DFT results

formula, space group, system, theory, result
Sr3Sn2O7, No. 63, "strontium-site silver (8-fold site), 1 in 6", HSE06, calculated widest band gap in the vicinity of the Fermi level 1.871 eV; calculated energy of the lowest unoccupied state relative to the highest occupied state 0.724 eV; net μ_spin per cell 1 μB; max. atomic spin moment m_s 0.360 μB
ordered Sn0.2Ge0.8, No. 8, "tin-site aluminum (site 1 of 2), 1 in 6", r2SCAN, energy of substitution -0.02 eV